Simulation summary

Q: What does r²SCAN+rVV10 give for NbCl₅ on Ir(111) precovered with 0.25 ML O in fcc sites, (2×2) cell (coverage 0.98 per nm², intact) (remark: partly dissociated, with a bond stretched by over 18%; at best metastable, as a reacted form is lower in r2SCAN+rVV10; a bond of the surface opens)?
A: The shortest interfacial Cl-Ir bond, adsorbate Cl to substrate Ir is 2.37 Å, the shortest interfacial Nb-O bond, adsorbate Nb to substrate O is 1.80 Å and the largest adsorption-induced change in Nb-Cl bond length is 0.432 Å.